Calculated properties

Task: estimate the PBEsol result for TiSi₂NbC₄ (P3m1) (under biaxial strain of -2.4% in the (0001) plane, other dimensions fixed).
Answer: mean distance to the nearest neighbour 1.909 Å, shortest distance from Nb to its first shell of neighbours 2.023 Å and longest distance from Nb to its first shell of neighbours 2.117 Å